Calculated properties

Ti2Cr2CN3 (R-3m), neutral chromium-on-titanium antisite defect, vs. pure elements, 32 atoms/cell | PET-OMat-S (machine-learned potential) | E_f 2.57 eV
YNi2Zn3 (P6/mmm), neutral Y vacancy, 36-atom cell, from the pure elements | r2SCAN+rVV10 | E_f 4.36 eV